Calculated properties

We ran rev-vdW-DF2 on substitutional vanadium on the W site in Nb1 Se2 Te2 W1 [P3m1] (1 in 4) and found that its ΔE_sub is -0.6 eV. When a H1 Ta1 V1(010) slab [Cm] (4.8 Å film) is calculated with WC, the work function φ is 3.2 eV. We ran DFT-PBE on a neutral Zn-site vacancy in zinc metasilicate [R32] (40-atom cell) and found that its total magnetic moment per cell is 1.96 μB and its maximum spin magnetic moment on a single atom is 0.241 μB. When a neutral Ag vacancy in LaAgSb2 [P4/nmm] (32-atom cell) is calculated with DFT-r2SCAN (remark: doubtful), the density of electronic states g(E) within roughly 0.4 eV on either side of the Fermi level is 0.337 states/eV per atom. We ran DFT-PBE on a Mo1 Si6 W2(100) slab [C2/m] (5.9 Å film) and found that its density of electronic states g(E) within roughly 0.2 eV on either side of the Fermi level is 0.466 states/eV per atom. When substitutional B on the C site in fully lithiated graphite (LiC6) (2.78% B) is calculated with DFT-r2SCAN, the lattice constant a is 4.325 Å, the cell parameter along the c axis is 3.686 Å, the average bond length at the dopant site (3 nearest neighbors) is 1.486 Å and the relative change in volume per atom is 1.543 %. We ran HSE06@PBE on a neutral Se vacancy in a sheet of GaSe (under -0.8% of biaxial strain in its plane, 36-atom cell) (remark: doubtful) and found that its E_vac − E_CBM is 4.5 eV. We ran DFT-PBEsol on Ni substituting for Ir in IrAl3 [Pm-3m] (1 in 8) and found that its density of electronic states g(E) within roughly 0.4 eV on either side of the Fermi level is 0.296 states/eV per atom. When a neutral Mg-on-Si antisite defect in calcium magnesium silicide [Pnma] (24-atom cell, from the pure elements) is calculated with MACE-MPA-0 (machine-learned potential), the formation energy is 2.0 eV. We ran rev-vdW-DF2 on substitutional Sb on the Se site in ordered CdSe0.5Te0.5 [P-4m2] (12.5% Sb) and found that its computed ε(lowest unoccupied) − ε(highest occupied) is 0.000 eV. We ran DFT-PBE on ordered Sc3Mg0.5Cd0.5C [Fm-3m] (remark: doubtful) and found that its density of electronic states g(E) within roughly 0.4 eV on either side of the Fermi level is 0.962 states/eV per atom. When a neutral Ga-site vacancy (site 6 of 6) in ordered GaP0.5As0.5 [Pm] (24-atom cell, from the pure elements) is calculated with DFT-PBEsol (remark: doubtful), the formation energy is 3.7 eV.